DFT results

Mg2CeCu9 in P6_3/mmc, No. 194 by r2SCAN => density of states N(E) averaged over approximately EF ± 0.4 eV 0.780 states/eV per atom
HfO2 in P4_2/nmc, No. 137, (001) biaxial strain, ε = +2% by PBE => average high-frequency dielectric constant 5.056, long-wavelength index of refraction (isotropic average) 2.248, birefringence n∥ − n⊥ relative to the optic axis -0.164; vs observed: unstrained HfO2 (phase not stated): electronic permittivity = 4 (from refractive index squared), refractive index = 2.08 (at 600 nm, 298 K)
LiAgSe in F-43m, No. 216, with the lattice vectors of LiAgS by HSE06 => theoretical energy gap 1.4 eV
BaAl2 in P4/nmm by PET-OMAD-S (machine-learned potential) => GH 22.45 GPa, VRH-averaged elastic modulus E 54.81 GPa, elastic modulus C11 71.06 GPa, elastic modulus C12 10.74 GPa, elastic modulus C13 21.86 GPa, elastic modulus C33 45.54 GPa
Al2BN3 in P3m1, No. 156 by TPSS (remark: doubtful) => CBM effective mass 0.56 m_0
HgGeN2 in P-6m2, No. 187 by vdW-DF => lowest ω_opt(Γ) (< 0 if imaginary) -97.25 cm^-1
NaMgP in P6_3mc, No. 186 by PBE+D3(BJ) => theoretical lowest direct band-gap energy E_dir 0.935 eV
ordered Ta0.75Nb0.25Co2 in R3m, No. 160, without spin polarization by PBE => density of states N(E) averaged over approximately EF ± 0.4 eV 1.498 states/eV per atom, E − E(FM start) 3.47 meV per Co atom